DFT results

With revPBE, we obtain for Zr2Nb2WC5 in R-3m an E_f of -0.60 eV atom⁻¹.

Calculations on NbMo3 in Cmmm with SevenNet-l3i5 (machine-learned potential) yield an E_f of -0.07 eV atom⁻¹.